| Formula | System | Theory | Remark | Result |
|---|---|---|---|---|
| bare AlAs(110) surface | reaction P (adatom) + As (top layer) → P (top layer) + As (adatom) (an adatom's exchange into the top layer), 1.36 nm² cell | rev-vdW-DF2//r²SCAN+rVV10 | not checked against measurements | energy change of the reaction -0.16 eV; reaction energy to the product at the most stable site found -0.24 eV |
| surface step SiClF(ads) → SiF(ads) + Cl(ads) on CsCl-structured RuSi(110) with mixed Ru/Si termination | - | r²SCAN+rVV10//rev-vdW-DF2 | not checked against measurements | reaction energy for separately adsorbed reactants and products 0.51 eV |
| reaction MoH(Cp)* → MoH* + (Cp)* on Mo/N-terminated β-Mo2N(001) | - | rev-vdW-DF2 | this method puts whole depositions too far uphill | reaction energy for separately adsorbed reactants and products 0.95 eV |
| a-SiO₂ (4.1 OH/nm²) | reaction O-H* + MoO2Cl2 → O-MoO2Cl* + HCl at a full inhibitor layer of butylphosphonic acid (bound by BuPO3H2 + OH* → PC4H10O3* + H2O; 3.4 per nm²), 1.45 nm² cell | r²SCAN+rVV10 | not checked against measurements; one patch of a glass that a learned potential made; the separated products may be too high; the slab has a lower form | overall reaction energy, separated reactants to separated products 0.91 eV |